Simulation summary

Mg5Si2O8F2 (P21/c) by r²SCAN → energy above hull 0.0 meV/atom, cohesive energy 5.72 eV/atom, density 3.21 g/cm³; vs observed: density 3.136 g/cm³ (chondrodite, 298 K, X-ray diffraction)